Simulation summary

compound & case & functional & remark & overall reaction energy per atom removed [eV] \\
\hline
β-ZrF4(-111) & reaction Zr* + 4 F* + Zn(C2H5)2(g) → Zr vacancy + ZrF3(C2H5)(g) + ZnF(C2H5)(g) at a top Zr atom (originally bonded to 6 F), 1.80 nm² cell & HSE06-D3(BJ)//r2SCAN+rVV10 & r2SCAN+rVV10 missed its lab check on which materials etch & 3.53 \\